First-principles data

HSE06+rVV10 on r2SCAN+rVV10 geometries gives one antimony atom on an unsupported InSe monolayer with one selenium vacancy on the upper side (remark: the same calculation in r2SCAN+rVV10 missed its lab check; may not be converged) a binding energy at the most stable site, relative to the free atom (positive = bound) of 3.19 eV, a saddle-point energy for permeation relative to the free atom of 0.07 eV, an energy at the most stable site relative to an adatom on the pristine sheet of -2.90 eV and an energy change from an adatom on the pristine sheet to the transition state for crossing the sheet of 0.36 eV.
HSE06+rVV10 on r2SCAN+rVV10 geometries gives one Ti atom adsorbed on free-standing monolayer graphene with a pentagon-heptagon grain boundary of tilt angle 21.8° (remark: the same calculation in r2SCAN+rVV10 missed its lab check) a binding energy at the most stable site, relative to the free atom (positive = bound) of 2.42 eV, a saddle-point energy for permeation relative to the free atom of 2.68 eV, an energy at the most stable site relative to an adatom on the pristine sheet of -1.08 eV and an energy change from an adatom on the pristine sheet to the transition state for crossing the sheet of 4.03 eV.